First-principles data

DFT (r2SCAN) gives ScPd<sub>5</sub>Al<sub>2</sub> [I4/mmm] a quadrupole coupling size (Al) of 2.70 MHz and a highest NQR line (Al) of 0.810 MHz.

DFT (r2SCAN) predicts that Rb2Zr(AsO4)2 [P-3] has a quadrupole coupling size (Zr) of 1.45 MHz, a highest NQR line (Zr) of 0.436 MHz, a field gradient Vzz (As) of -6.08 ×10²¹ V/m², a field gradient's asymmetry (As) of 0.00, a quadrupole coupling size (As) of 45.7 MHz and a highest NQR line (As) of 22.9 MHz.

r2SCAN+U predicts that ZrV(PO<sub>4</sub>)<sub>2</sub> [C2/m] has a quadrupole coupling size (V) of 8.04 MHz, a highest NQR line (V) of 1.72 MHz, a field gradient Vzz (P) of -3.54 ×10²¹ V/m² and a field gradient's asymmetry (P) of 0.01.

DFT (r2SCAN) gives Rb<sub>2</sub>Al<sub>2</sub>As<sub>2</sub>O<sub>7</sub> [P-3m1] a quadrupole coupling size (Al) of 5.47 MHz, a highest NQR line (Al) of 1.64 MHz, a field gradient Vzz (As) of -25.2 ×10²¹ V/m², a field gradient's asymmetry (As) of 0.00, a quadrupole coupling size (As) of 190 MHz and a highest NQR line (As) of 94.8 MHz.

DFT (r2SCAN) predicts that In<sub>2</sub>Ta<sub>3</sub>S<sub>6</sub> [R32] has a quadrupole coupling size (S) of 3.83 MHz and a highest NQR line (S) of 2.02 MHz.

DFT (r2SCAN) predicts that Zr<sub>4</sub>Bi<sub>3</sub> [I-43d] has a quadrupole coupling size (Bi) of 84.8 MHz and a highest NQR line (Bi) of 14.1 MHz.

r2SCAN+rVV10 gives Ba2BrCl3 [P-4m2] a quadrupole coupling size (Br) of 5.99 MHz and a highest NQR line (Br) of 3.00 MHz.

r2SCAN+rVV10 predicts that La3IrBr3 [I4132] has a quadrupole coupling size (Br) of 29.2 MHz and a highest NQR line (Br) of 14.9 MHz.

DFT (r2SCAN) gives PdCu<sub>6</sub>Zn<sub>2</sub> [Immm] a quadrupole coupling size (Zn) of 3.21 MHz and a highest NQR line (Zn) of 0.868 MHz.

DFT (r2SCAN) gives SrAl<sub>2</sub>S<sub>4</sub> [Cccm] a quadrupole coupling size (Al) of 4.53 MHz and a highest NQR line (Al) of 1.34 MHz.

r2SCAN+rVV10 gives RbBaInBr<sub>6</sub> [P-31c] a quadrupole coupling size (Ba) of 36.5 MHz, a highest NQR line (Ba) of 18.3 MHz, a field gradient Vzz (In) of -0.30 ×10²¹ V/m², a field gradient's asymmetry (In) of 0.00, a quadrupole coupling size (In) of 5.58 MHz and a highest NQR line (In) of 0.931 MHz.

DFT (r2SCAN) predicts that Zn2NBr [Pna21] has a quadrupole coupling size (Br) of 64.2 MHz and a highest NQR line (Br) of 36.6 MHz.

r2SCAN+rVV10 predicts that SrAl<sub>2</sub>Cl<sub>8</sub> [I4<sub>1</sub>/acd] has a quadrupole coupling size (Al) of 2.92 MHz and a highest NQR line (Al) of 0.874 MHz.

r2SCAN+rVV10 gives BaBi<sub>2</sub>F<sub>12</sub> [P-1] a quadrupole coupling size (Bi) of 72.8 MHz and a highest NQR line (Bi) of 11.5 MHz.

DFT (r2SCAN) predicts that CrPd<sub>2</sub>Pt<sub>5</sub> [I4/mmm] has a quadrupole coupling size (Pd) of 10.7 MHz and a highest NQR line (Pd) of 3.01 MHz.

DFT (r2SCAN) gives CuNiS2 [Cmc21] a quadrupole coupling size (Ni) of 6.32 MHz and a highest NQR line (Ni) of 3.32 MHz.

r2SCAN+rVV10 predicts that CrVS<sub>4</sub> [C2] has a quadrupole coupling size (V) of 4.34 MHz and a highest NQR line (V) of 0.886 MHz.

DFT (r2SCAN) predicts that Hf<sub>2</sub>ZnAl<sub>3</sub> [R-3m] has a quadrupole coupling size (Zn) of 5.30 MHz, a highest NQR line (Zn) of 1.59 MHz, a field gradient Vzz (Al) of 0.90 ×10²¹ V/m², a field gradient's asymmetry (Al) of 0.28, a quadrupole coupling size (Al) of 3.20 MHz and a highest NQR line (Al) of 0.945 MHz.

DFT (r2SCAN) gives BaSrIn6 [P-6m2] a quadrupole coupling size (Sr) of 8.06 MHz and a highest NQR line (Sr) of 1.34 MHz.

DFT (r2SCAN) gives Zr<sub>2</sub>NiOsBi<sub>2</sub> [I-42d] a quadrupole coupling size (Ni) of 1.13 MHz, a highest NQR line (Ni) of 0.563 MHz, a field gradient Vzz (Bi) of 5.06 ×10²¹ V/m², a field gradient's asymmetry (Bi) of 0.81, a quadrupole coupling size (Bi) of 51.6 MHz and a highest NQR line (Bi) of 8.12 MHz.

DFT (r2SCAN) predicts that ScMg<sub>6</sub>Zr [P4/mmm] has a quadrupole coupling size (Zr) of 7.67 MHz and a highest NQR line (Zr) of 2.30 MHz.

DFT (r2SCAN) gives VCr<sub>6</sub>Mn<sub>2</sub> [C2/m] a quadrupole coupling size (Mn) of 8.08 MHz and a highest NQR line (Mn) of 2.34 MHz.

r2SCAN+rVV10 predicts that C<sub>20</sub>H<sub>14</sub>ClNO<sub>3</sub> [P-1] has a quadrupole coupling size (Cl) of 68.4 MHz and a highest NQR line (Cl) of 34.3 MHz.

r2SCAN+U predicts that Cl6Hg2TlU [Fm-3m] has a quadrupole coupling size (Cl) of 14.4 MHz and a highest NQR line (Cl) of 7.20 MHz.

DFT (r2SCAN) gives La<sub>3</sub>NiFeS<sub>7</sub> [P6<sub>3</sub>] a quadrupole coupling size (Ni) of 5.00 MHz, a highest NQR line (Ni) of 2.50 MHz, a field gradient Vzz (Fe) of -0.26 ×10²¹ V/m² and a field gradient's asymmetry (Fe) of 0.00.

DFT (r2SCAN) gives ZrNbCu<sub>2</sub>Sn<sub>4</sub> [P4mm] a quadrupole coupling size (Nb) of 43.1 MHz, a highest NQR line (Nb) of 7.18 MHz, a field gradient Vzz (Cu) of -0.36 ×10²¹ V/m², a field gradient's asymmetry (Cu) of 0.30, a quadrupole coupling size (Cu) of 1.91 MHz and a highest NQR line (Cu) of 0.970 MHz.

DFT (r2SCAN) predicts that MnNi<sub>2</sub>Pd [P4/mmm] has a quadrupole coupling size (Ni) of 4.28 MHz, a highest NQR line (Ni) of 2.37 MHz, a field gradient Vzz (Pd) of -0.71 ×10²¹ V/m², a field gradient's asymmetry (Pd) of 0.00, a quadrupole coupling size (Pd) of 11.3 MHz and a highest NQR line (Pd) of 3.38 MHz.

DFT (r2SCAN) predicts that CaPd<sub>4</sub>Ga<sub>8</sub> [I4/mmm] has a quadrupole coupling size (Pd) of 62.2 MHz and a highest NQR line (Pd) of 18.5 MHz.

r2SCAN+rVV10 predicts that SrEuMnSe3 [Cmcm] has a quadrupole coupling size (Eu) of 121 MHz, a highest NQR line (Eu) of 35.4 MHz, a field gradient Vzz (Mn) of -2.41 ×10²¹ V/m², a field gradient's asymmetry (Mn) of 0.84, a quadrupole coupling size (Mn) of 19.2 MHz and a highest NQR line (Mn) of 5.22 MHz.

r2SCAN+U predicts that Ca<sub>2</sub>NiMnO<sub>6</sub> [P312] has a quadrupole coupling size (Mn) of 13.7 MHz, a highest NQR line (Mn) of 4.11 MHz, a field gradient Vzz (O) of -10.5 ×10²¹ V/m², a field gradient's asymmetry (O) of 0.75, a quadrupole coupling size (O) of 6.53 MHz and a highest NQR line (O) of 1.80 MHz.

r2SCAN+U predicts that CaCrTi(PO<sub>4</sub>)<sub>3</sub> [R3c] has a quadrupole coupling size (Cr) of 1.75 MHz, a highest NQR line (Cr) of 0.873 MHz, a field gradient Vzz (Ti) of -0.082 ×10²¹ V/m², a field gradient's asymmetry (Ti) of 0.00, a quadrupole coupling size (Ti) of 0.488 MHz and a highest NQR line (Ti) of 0.105 MHz.

DFT (r2SCAN) gives NiMnS<sub>4</sub> [Imma] a quadrupole coupling size (Mn) of 8.12 MHz and a highest NQR line (Mn) of 2.17 MHz.